Formula & Case & Theory & Remark & Transition level below conduction band (0/-2) [eV] & Transition level below conduction band (0/-1) [eV] & Transition level below conduction band (-1/-2) [eV] \\
\hline
an interstitial O2 molecule in amorphous Ga-Zn oxide (Ga:Zn = 2:1) & mean over sites beside voids & HISS & a learned potential made the glass; not checked against measurements, and a related check on crystals missed & 1.34 & 1.42 & 1.26 \\